With r2SCAN, we obtain for the complex formed by a P substitutional on S and a F substitutional on S in 2H-MoS$_{2}$ (2H, expt. lattice, 0 charge state) a net Bader charge of one sulfur atom located 5.6 Å from the centre of the defect of -0.61 e.

With PBEsol, we obtain for polar o-ZrO$_{2}$ co-doped on the cation sublattice with Mg (3.12%) and Nb (6.25%) (zero external stress, single Zr$_{29}$Nb$_{2}$MgO$_{64}$ SQS cell, concerted ferroelectric switching via tetragonal geometry) (remark: the same calculation in r2SCAN+rVV10 missed its lab check; real films switch at far lower fields) an intrinsic coercive field from the maximum slope of the switching path, forward of 9.3 MV/cm and an intrinsic switching field from the maximum slope of the energy path, backward of 9.6 MV/cm.

With transition-state theory on r2SCAN+rVV10, we obtain for a single phosphorus atom on the (111) face of aluminum (remark: this method missed its lab check on barriers) a Γ$_{hop}$ per path in the easiest direction at 25 °C of 2.4e+06 s⁻¹, a Γ$_{hop}$ per path in the easiest direction at 100 °C of 4.7e+07 s⁻¹, a Γ$_{hop}$ per path in the easiest direction at 250 °C of 1.4e+09 s⁻¹ and a Γ$_{hop}$ per path in the easiest direction at 400 °C of 8.8e+09 s⁻¹.

Calculations on C on Al's site next to Y on Al's site in α-Al2O3 (space group R-3c) (in its lowest form at each charge) with HSE06 (remark: the supercell may bias an open shell's anisotropy; not checked against measurements) yield a (0/-1) charge transition level above the VBM at -1.5% hydrostatic volume change of 4.930 eV, a (0/-1) charge transition level above the VBM at +1.5% hydrostatic volume change of 4.851 eV, a thermodynamic transition level ε(0/-1) relative to the valence band maximum under -2% biaxial strain in the (001) plane of 4.987 eV, a Fermi level above E$_{V}$ at which the stable charge state changes between 0 and -1, for the lowest-energy defect orientation at -1% strain under uniaxial stress along [100] of 4.892 eV and a Fermi level above E$_{V}$ at which the stable charge state changes between 0 and -1, for the lowest-energy defect orientation at +1% strain under uniaxial stress along [100] of 4.825 eV.